DFT results

compound & space group & method & result \\
\hline
Li3NiCo2O6 & C2/m, monoclinic & r2SCAN+U & mean net atomic charge of Li from Bader analysis 0.90 e; mean net atomic charge of Ni from Bader analysis 1.42 e; mean net atomic charge of Co from Bader analysis 1.48 e; mean net atomic charge of O from Bader analysis -1.18 e \\
LaMg4 & I4/m, tetragonal & r2SCAN & magnitude of the Mg quadrupole coupling constant 1.58 MHz; max. NQR freq. (Mg) 0.446 MHz \\
ordered Sc2Mg0.5Zn0.5 & P4/mmm, tetragonal & r2SCAN & Sc 3d PDOS per atom integrated over occupied states 2.0; centre of gravity of the occupied Sc 3d states with respect to the Fermi energy -0.99 eV; Zn 3d PDOS per atom integrated over occupied states 9.9; centre of gravity of the occupied Zn 3d states with respect to the Fermi energy -7.20 eV \\
KAuZrTe2Se & P2_1/m, monoclinic & r2SCAN+rVV10 & Te 5s PDOS per atom integrated over occupied states 1.8; tellurium 5s band centre (filled states only, valence band top at zero) -11.53 eV; Te 5p PDOS per atom integrated over occupied states 4.6; tellurium 5p band centre (filled states only, valence band top at zero) -2.91 eV; Se 4p PDOS per atom integrated over occupied states 4.7; selenium 4p band centre (filled states only, valence band top at zero) -3.72 eV \\